Calculated properties

- tetragonal ordered TlIn<sub>0.5</sub>Ga<sub>0.5</sub>Se<sub>2</sub> (I-42m, tetragonal), +3% uniaxial strain along [001]: GGA-PBEsol computed band-gap energy 0.66 eV
- trigonal Ag<sub>8</sub>Cu<sub>7</sub>Al (P3m1, trigonal), -1.5% uniaxial strain along [11-20]: EAM (force field) energy relative to the unstrained structure 1.065 meV atom⁻¹, uniaxial normal stress (compression negative) -1.546 GPa